Computed values

Within r2SCAN meta-GGA, trigonal Ni5Ga2Te2 (space group P-3m1) is found to have a bulk modulus of 56 GPa. AgCuSb2Se4 (space group P21/m) was studied in an optimally tuned hybrid with spin-orbit coupling, where its theoretical band gap equals 1.16 eV. HfTaC2 (space group R-3m) was studied in G₀W₀@r2SCAN, where its lifetime of electrons at 2 eV by G0W0 equals 10.5 fs, its inelastic mean free path of electrons at 2 eV by G0W0 equals 8.5 nm, its inelastic mean free path of electrons at 5 eV by G0W0 equals 1.9 nm, its lifetime of holes at 2 eV by G0W0 equals 17.7 fs and its inelastic mean free path of holes at 2 eV by G0W0 equals 13.0 nm. Within r2SCAN, from the optical spectrum, orthorhombic BaNb3O8 (space group Amm2) is found to have a plasma energy of the free electrons of 2.42 eV. Within r2SCAN meta-GGA, orthorhombic LaScO3 is found to have a static dielectric constant of 30.0. In the lab, it shows a static permittivity of 30 (298 K). tetragonal CsRbMgGeTe4 (space group I-4) was studied in DD-r2SCANH with spin-orbit coupling, where its theoretical band gap equals 2.10 eV. rhombohedral PbGe4Te5 (space group R3m) was studied in r2SCAN+rVV10, where its volume equals 28.5 Å³/atom. Within r2SCAN meta-GGA, trigonal Ti2Ag5B2 (space group P-3m1) is found to have a volume of 14.6 Å³/atom. Within r2SCAN meta-GGA, a monoclinic BaMg3GeN4(010) slab (space group Cm) is found to have a surface energy of 1.42 J/m2. The (100) surface of Cs2LiBiO3 (space group P21/m) was studied in r2SCAN meta-GGA, where its surface energy equals 0.09 J/m2. orthorhombic OsBeGe (space group Fdd2) was studied in HSE06 hybrid DFT, where its theoretical band gap equals 1.59 eV. Within r2SCAN meta-GGA, monoclinic AsSe2 (space group C2/m) is found to have a formation energy of -0.05 eV/atom. Within r2SCAN+rVV10 with independent particles and HSE06's gap, where absorption reaches 1 per μm, RbKZrTe3 (space group C2/m) (remark: by direct transitions alone, 0.24 eV above the indirect gap) is found to have a photon energy at which absorption reaches 1 per μm of 2.01 eV. Within HSE06 hybrid DFT, monoclinic SrCa3Al16O28 (space group P2) is found to have a theoretical band gap of 5.68 eV. Ta2PtSe2 (space group I4/mmm) was studied in r2SCAN, intrinsic part, bands filled at 300 K, where its spin Hall conductivity in r2SCAN equals -128 ħ/e S/cm and its spin Hall conductivity in r2SCAN with the spin along its own flow equals 38 ħ/e S/cm. Within r2SCAN meta-GGA, trigonal TaNb2Mo3 (space group P-3m1) is found to have a volume of 16.7 Å³/atom. rhombohedral Ag3Au5S4 (space group R-3m) was studied in r2SCAN meta-GGA, where its density equals 9.56 g/cm³, its energy above competing phases equals 3 meV/atom and its cohesive energy equals 3.26 eV/atom. Within r2SCAN meta-GGA, the (110) surface of Mg2CdAs2 (space group I41/acd) is found to have a surface energy of 0.64 J/m2. Within r2SCAN with independent particles and HSE06's gap, at long wavelengths, cubic YZr3Pt4Sn3Sb (space group P-43m) is found to have a long-wave birefringence by independent particles of 0.000 and a long-wave refractive index by independent particles of 3.89. a hexagonal Sc2TaB6(20-21) slab (space group P6/mmm) was studied in r2SCAN meta-GGA, where its surface energy equals 3.20 J/m2. Within r2SCAN meta-GGA, monoclinic KSbSe2 (space group C2/c) is found to have a formation energy of -0.83 eV/atom. Within r2SCAN meta-GGA, monoclinic Pt6SbS11 (space group P2/m) is found to have a shear modulus of 25 GPa and a Young's modulus of 62 GPa. tetragonal Zr2Nb2In (space group P4/nmm) was studied in r2SCAN meta-GGA, where its logarithmic mean energy of the phonons that couple in r2SCAN equals 11.8 meV, its London penetration depth without defects in r2SCAN equals 67 nm, its coherence length without defects in r2SCAN equals 23 nm, its spread of the superconducting gap over the Fermi surface in r2SCAN equals 63 % and its product of λ and the phonons' mean square energy in r2SCAN equals 252 meV². a monoclinic Cs6TlGaSb4(010) slab (space group Cm) was studied in r2SCAN meta-GGA, where its surface energy equals 0.22 J/m2. monoclinic Ba2YAg5S6 (space group C2/m) was studied in r2SCAN meta-GGA, where its density equals 5.58 g/cm³, its energy above competing phases equals -11 meV/atom and its cohesive energy equals 4.11 eV/atom. tetragonal TlAgTe2 (space group I-42d) was studied in r2SCAN+rVV10, where its magnetic moment equals 0.00 μB/atom. rhombohedral Hf3Be4C5 (space group R-3m) was studied in r2SCAN meta-GGA, where its density equals 8.79 g/cm³, its energy above competing phases equals 219 meV/atom, its cohesive energy equals 6.50 eV/atom and its states at Fermi level equals 0.07 per eV per atom. monoclinic Cs2Ba2ZrSb2Te2 (space group P2_1/c) (temperature: 300) was studied in Boltzmann equation in PET-MAD, on a structure that the potential relaxed and DFT didn't, where its mean lattice thermal conductivity at 300 K by the Boltzmann equation in a learned potential equals 0.26 W/(m K), its lattice thermal conductivity in its best direction at 300 K by the Boltzmann equation in a learned potential equals 0.30 W/(m K), its lattice thermal conductivity in its worst direction at 300 K by the Boltzmann equation in a learned potential equals 0.23 W/(m K), its ratio of the best direction's lattice thermal conductivity to the worst's at 300 K by the Boltzmann equation in a learned potential equals 1.28, its mean lattice thermal conductivity with one isotope of each element at 300 K by the Boltzmann equation in a learned potential equals 0.27 W/(m K) and its mean width of the phonons, as a share of their frequency, at 300 K by the Boltzmann equation in a learned potential equals 5.17 %. Within Boltzmann equation in PET-MAD, on a structure that the potential relaxed and DFT didn't, BaAlSiH (space group P3m1) (temperature: 300) is found to have a share of the lattice thermal conductivity that is tunnelling between modes at 300 K by the Boltzmann equation in a learned potential of 0.65 %, a share of the heat-carrying phonons' scattering that is by four-phonon collisions at 300 K by the Boltzmann equation in a learned potential of 9.9 %, a free path beyond which half of the heat is carried at 300 K by the Boltzmann equation in a learned potential of 99.6 nm, a lattice thermal conductivity along a at 300 K by the Boltzmann equation in a learned potential of 11.31 W/(m K), a lattice thermal conductivity along b at 300 K by the Boltzmann equation in a learned potential of 11.31 W/(m K) and a lattice thermal conductivity along c at 300 K by the Boltzmann equation in a learned potential of 7.74 W/(m K). TiW3O8 (space group Pm) was studied in r2SCAN+U, where its formation energy equals -2.25 eV/atom. rhombohedral Ca2TeBr2 (space group R3m) (gap: HSE06, wavelength: 193, period: 100, width: 30, height: 150) was studied in an index that was given by hand (remark: with an index that was given by hand), where its wire-grid extinction ratio at 193 nm equals 62.0 dB, its wire-grid transmittance at 193 nm equals 28 %, its film's refractive index n at 193 nm equals 2.22 and its film's extinction coefficient k at 193 nm equals 1.17. Within r2SCAN+rVV10, a monoclinic Cd3Zn5Br16(100) slab (space group P2/m) is found to have a surface energy of 0.22 J/m2.